First-principles data

LDA run on tetragonal ditantalum silicide in I4/mcm, no. 140, Ag incorporated on the Si sublattice, on 1 of 8 sublattice sites finished: density of states within about 0.4 eV of the Fermi level = 0.615 states/eV per atom
PBEsol run on monoclinic In3Al2N3P2 in Cm, no. 8 finished: bulk modulus = 111 GPa